DFT results

compound	symmetry	case	method	volume per atom [A^3/atom]
Ba2IrPtSe6	Fm-3m, no. 225	external pressure of 4 GPa	PET-MAD-S 1.6 (machine-learned potential)	24.6
CTe2	Pbcn, no. 60	-	PET-OMAD-S+D3(BJ) (machine-learned potential)	24.7